When a C vacancy near the interface of nitrided SiO2 on the polar faces of 4H-SiC (6.4 Å into the 4H-SiC from interface 1, the Si face, (0001), of 4H-SiC against nitrided SiO2, at a site bonded to 4 Si) is calculated with hybrid DFT (HSE06) (remark: one site in one model), the net magnetic moment (spin only) in charge state 0 is 0.00 μ_B and the closest Si–Si distance across the vacancy at charge 0 is 2.64 Å. We ran hybrid DFT (HSE06) on a Si dangling bond (backed by two Si and one O) with added OH near the interface of HfO2/SiO2 on Si(001) (d = 0.5 Å into Si, interface 4: lower Si(001)/SiO₂) (remark: one site in one model) and found that its net magnetic moment (spin only) in charge state 0 is 0.00 μ_B. We ran hybrid DFT (HSE06) on Ta on Hf's site near the interface of monoclinic HfO2(001) on amorphous SiO2 (in monoclinic HfO₂, 1.0 Å from interface 2, at a 7-O coordinated site) (remark: one site in one model) and found that its net magnetic moment (spin only) in charge state 0 is 1 μ_B, its nearest-neighbour distance of the Ta atom (Ta–O), q = 0 is 1.907 Å, its intrinsic atomic orbital (IAO) partial charge of Ta in charge state 0 is 1.62 e and its highest Hirshfeld atomic spin density, on Ta, q = 0 is 0.68 μ_B. When Al on Si's site near the interface of SiO2 on the polar faces of Al0.25Ga0.75N (5.9 Å into the amorphous SiO2 from interface 1, the metal face, (0001), of Al0.25Ga0.75N against SiO2, at a site bonded to 4 O) is calculated with hybrid DFT (HSE06) (remark: one site in one model), the net magnetic moment (spin only) in charge state +1 is 0.00 μ_B, the nearest-neighbour distance of the Al atom (Al–O), q = +1 is 1.670 Å and the intrinsic atomic orbital (IAO) partial charge of Al in charge state +1 is 1.47 e.